Calculations on the gas-phase abstraction TS for CoH(PF3)4 + Cl → Co(PF3)4 + HCl (doublet reaction channel) with ωB97X-V yield a magnitude of the imaginary frequency of 881 cm-1, a Co-Cl distance (additional bond between the two reactants) of 2.61 Å, a Co-Cl Mayer bond order (additional bond between the two reactants) of 0.41, a total Hirshfeld charge on the first reactant's atoms of 0.21 e and a net spin population on the first reactant's atoms of 0.90.

With HSE06 ΔSCF on r2SCAN geometries, we obtain for a hafnium dopant on an aluminum site neighboring an oxygen dopant on a nitrogen site (HfAl–ON) in wurtzite aluminum nitride (charge -2, atom: O with 3 Al at 1.78 to 1.99 Å, 1 Hf at 2.09 Å and 1 N at 2.31 Å, part of the defect) (remark: such values missed their lab check) a core-level O 1s binding-energy shift (relative to O on N's site at charge +1) of -4.29 eV.

Calculations on the aqueous species Sc(C6H6O7)(H2O)4⁺ (pentagonal bipyramidal, singlet, ligand bound by 1 alcohol OH and 2 carboxyl O, protonated at carboxyl O and coordinated alcohol O; ligand, in any protonation state: citrate) with B3LYP-D4/C-PCM with 12 explicit outer waters yield a mean bond length from Sc to the ligand's carboxyl O of 2.128 Å, a mean bond length from Sc to the ligand's alcohol OH of 2.248 Å, a mean bond length from Sc to water of 2.191 Å, a number of hydrogen bonds donated to the outer waters of 9 and a number of hydrogen bonds accepted from the outer waters of 4.

Calculations on polar orthorhombic (Pca21) ZrO2 with S on 1.56% of the anion sites (stress-free, Zr32O63S cell, uniform polarization reversal with oxygen crossing the cation planes, through Pbcm) with GGA-PBEsol (remark: the same calculation in r2SCAN+rVV10 missed its lab check; real films switch at far lower fields) yield an intrinsic coercive field from the path's steepest slope (forward) of 13.1 MV/cm and an intrinsic coercive field from the path's steepest slope (backward) of 13.1 MV/cm.

Calculations on a C atom (bonded to 2 C and 2 Co) of intact adsorbed dicobalt hexacarbonyl tert-butylacetylene on F-terminated m-HfO2(-111) (18.3 F nm⁻²) (at a coverage of 0.76/nm²) with r2SCAN ΔSCF on r2SCAN+rVV10 geometries (remark: not checked against measurements; the surface is metastable, as it has a lower form; a bond of the surface opens) yield an initial-state part of the C 1s shift (relative to C bonded to 2 C and 2 Co in gaseous CCTBA) of 0.88 eV.

With rev-vdW-DF2, we obtain for Ta((CH3)3CN)(N(CH3)2) adsorbed on Al-terminated Al3Ta(110) precovered with 17.2 Al per nm² (1.4 nm² cell) (remark: the surface itself rearranges) a shortest bond from adsorbate Ta to surface Al of 2.67 Å, a shortest bond from adsorbate N to surface Al of 1.95 Å, a longest C-C bond length within the adsorbate of 1.54 Å, a longest Ta-N bond length within the adsorbate of 2.15 Å and a longest C-N bond length within the adsorbate of 1.52 Å.

With r2SCAN+rVV10, we obtain for the band of the bend of OH bonded to Hf and Si (mixed with the Si-O stretch of O bonded to Hf and Si; 2 modes per cell) at the reacting site after the step O-HfCl3* + MeNH2 → O-HfCl2(NHMe)* + HCl (earlier: HfCl4 binds at O-H and loses Cl as HCl) on α-cristobalite SiO2(101) with 4.9 single silanols per nm² (1.6 nm² cell) (remark: the product may have lower forms) a share of the named motion in the band of 38 %.

Calculations on SiH2Cl adsorbed on Si-terminated tetragonal MoSi2(112) precovered with 5.6 I per nm² (1.24 nm² cell) with rev-vdW-DF2 (remark: the surface itself rearranges; the layer rearranges into a higher form than its reference, and a lower one may exist; an adsorbed state may be short-lived; the search may have missed a lower arrangement of the layer) yield a net Bader charge on the adsorbate of -0.03 e, a work function change on adsorption of -0.13 eV and a highest harmonic wavenumber of the adsorbate of 2176 cm-1.

With RPBE on r2SCAN geometries, we obtain for Ge migration by the vacancy mechanism in Ru2Al3 (I4/mmm) (starting from Ge on Ru's site and a vacancy of Ru, whose lowest pair has Ge moved to Al's site, rich limits set by the pure elements or spontaneous vacancies, ignoring other compounds) (remark: the same calculation in r2SCAN missed its lab check; an upper bound; diffusion in real samples may be far faster) an activation energy of diffusion with equilibrium vacancies (Ru-rich) of 4.80 eV and an activation energy of diffusion with equilibrium vacancies (Al-rich) of 3.12 eV.

With rev-vdW-DF2, we obtain for interstitial S in the Ru(10-10) subsurface (S areal density 1.4 nm⁻², energetically preferred site between 2.15 and 4.3 Å deep) (remark: metastable, as a structure with a displaced host atom lies lower) a largest displacement of a host atom of 0.59 Å and a strain energy of the host lattice of 3.30 eV.

Calculations on the transition state for conversion of TiClI3 and HCl into TiCl2I2 and HI by homogeneous vapor-phase protonolysis (singlet-state reaction) with ωB97X-D3(BJ) yield a H-I distance (forming bond) of 1.83 Å and a H-I Mayer bond order (forming bond) of 0.53.

With r2SCAN ΔSCF on HSE06 geometries, we obtain for an In atom (bonded to 5 O at 2.07 to 2.26 Å and 1 Cl at 2.61 Å; bonded to the added Cl; 1.8 Å into the amorphous InGaZnO4 from the interface) at an O vacancy with added 2 Cl (charge 0; 1.9 Å into the amorphous InGaZnO4 from the interface) in a stack of amorphous SiO2 on amorphous InGaZnO4 (model 2) (remark: atoms' shifts narrowly missed their lab check; one small model of the interface; includes a wider rearrangement of the stack) a core-level In 3d binding-energy shift (relative to the mean line inside the amorphous InGaZnO4 without the defect) of 0.71 eV.